Simulation summary

Q: What does PBE give for MnFeSi in P63/mmc (remark: doubtful: it includes the strain energy of another functional's geometry)?
A: The formation energy from the elements is -0.29 eV per atom.

Task: estimate the PBE result for LiAgO in I4/mmm.
Answer: formation energy from the elements -1.03 eV per atom

Task: estimate the LAK result for Pd3AuBiSn in P3m1.
Answer: formation energy from the elements -0.17 eV per atom

Q: What does PBE+D3(BJ) give for ordered Mo0.5W0.5Se2 in P-6m2?
A: The formation energy from the elements is -0.61 eV per atom.

Task: estimate the PBE result for TaVN2 in P3m1.
Answer: formation energy from the elements -0.81 eV per atom

Q: What does PBEsol give for Co2PtNi5 in Cmmm?
A: The formation energy from the elements is -0.01 eV per atom.

Task: estimate the SCAN result for Co2PtNiSi4 in Pm (remark: doubtful: it includes the strain energy of another functional's geometry).
Answer: formation energy from the elements -0.60 eV per atom

Task: estimate the LDA result for GeBi2Sb2S7 in P-3m1.
Answer: formation energy from the elements -0.38 eV per atom

Task: estimate the r²SCAN result for ordered Sn0.4Ge0.6 in Cm.
Answer: formation energy from the elements 0.04 eV per atom

Q: What does rSCAN give for WGeSi in Fdd2 (remark: doubtful: it includes the strain energy of another functional's geometry)?
A: The formation energy from the elements is 0.08 eV per atom.

Task: estimate the r²SCAN result for Pt4Mn3Al in Im-3m (remark: not the ground state).
Answer: formation energy from the elements -0.74 eV per atom

Q: What does PBE give for ScIrPd in Imma?
A: The formation energy from the elements is -0.65 eV per atom.

Q: What does WC give for TiHf2SiO8 in Pm?
A: The formation energy from the elements is -3.34 eV per atom.

Task: estimate the PBEsol result for CdCu2ZnO4 in Pmm2.
Answer: formation energy from the elements -0.74 eV per atom

Task: estimate the PET-OMat-S (machine-learned potential) result for Mg4Sn3SiN8 in P3m1.
Answer: formation energy from the elements -0.45 eV per atom

Q: What does LDA give for Ge2InSbSe5 in R3m (remark: doubtful: it includes the strain energy of another functional's geometry)?
A: The formation energy from the elements is -0.27 eV per atom.

Q: What does PBE give for ordered Ge0.25Si0.75O2 in P3 (remark: doubtful: it includes the strain energy of another functional's geometry)?
A: The formation energy from the elements is -2.48 eV per atom.

Task: estimate the PBE result for La2ScAlO6 in P4/mmm (remark: doubtful: it includes the strain energy of another functional's geometry).
Answer: formation energy from the elements -3.27 eV per atom

Q: What does r²SCAN give for SnWS3Se in P3m1 (remark: doubtful: it includes the strain energy of another functional's geometry)?
A: The formation energy from the elements is -0.39 eV per atom.

Q: What does MACE-MPA-0 (machine-learned potential) give for Mn2FeZnC in P4/mmm?
A: The formation energy from the elements is -0.04 eV per atom.

Task: estimate the LDA result for Ti3TaCo12 in R-3m.
Answer: formation energy from the elements -0.36 eV per atom

Q: What does LDA give for MoNi in P4/mmm?
A: The formation energy from the elements is -0.01 eV per atom.

Task: estimate the r²SCAN result for AlInGa2O6 in P-3m1.
Answer: formation energy from the elements -2.21 eV per atom

Task: estimate the LAK result for hafnium germanate (HfGeO4) in R-3m.
Answer: formation energy from the elements -2.45 eV per atom